At the PBE level, rutile MgF2 (P42/mnm) shows a directionally averaged hole effective mass (harmonic mean) of 3.140 m₀.
At the PBEsol level, α-rhombohedral boron (biaxial ε∥ = -2.4%, (10-10) plane) shows a directionally averaged hole effective mass (harmonic mean) of 0.273 m₀, a strain energy per atom of 15.63 meV/atom and an average in-plane normal stress (+ tensile, − compressive) of -15.11 GPa. Experiment gives unstrained B (β-rhombohedral, R-3m) a hole mass of 1.8 m_e.
At the WC level, wurtzite GeC (P63mc) (at 3 GPa) shows a directionally averaged hole effective mass (harmonic mean) of 0.462 m₀.
At the PBE+D3 level, Al3P2Sb (I-4m2) (+1.6% biaxial strain in the (001) plane) shows a directionally averaged hole effective mass (harmonic mean) of 0.273 m₀, a strain energy per atom of 3.949 meV/atom and an average in-plane normal stress (+ tensile, − compressive) of 1.669 GPa.
At the PBEsol level, 3C-silicon carbide (+2% strain along [001], no Poisson relaxation) (remark: doubtful) shows a directionally averaged hole effective mass (harmonic mean) of 0.485 m₀. Experimentally, unstrained SiC (3C, F-43m) has a hole mass of 0.45 m_e.
According to rSCAN, NaYSe2 (R-3m) has a directionally averaged hole effective mass (harmonic mean) of 0.463 m₀.
At the RPBE level, Al2AsSb (P-4m2) (under 1 GPa pressure) shows a directionally averaged hole effective mass (harmonic mean) of 0.208 m₀.
At the PBE level, AlB2N2P (I-4m2) shows a directionally averaged hole effective mass (harmonic mean) of 0.383 m₀.
At the LDA level, BeZnS2 (P3m1) (uniaxial strain ∥ [0001]: +1%) shows a directionally averaged hole effective mass (harmonic mean) of 0.528 m₀, a strain energy per atom of 0.862 meV/atom and a uniaxial stress (tension positive) of 1.815 GPa.
According to r2SCAN+SOC, BaCu2Se2 (I4/mmm) (ε_biax = -1.5% in the (001) plane, all other strains zero) has a directionally averaged hole effective mass (harmonic mean) of 0.327 m₀.
According to LDA+SOC, cubic perovskite cesium calcium fluoride (Pm-3m) (remark: doubtful) has a directionally averaged hole effective mass (harmonic mean) of 1.661 m₀.
According to PBE, zinc-blende AlAs (F-43m) (-2% uniaxial strain along [111]) has a directionally averaged hole effective mass (harmonic mean) of 0.232 m₀, a strain energy per atom of 3.689 meV/atom and a uniaxial stress (tension positive) of -2.456 GPa.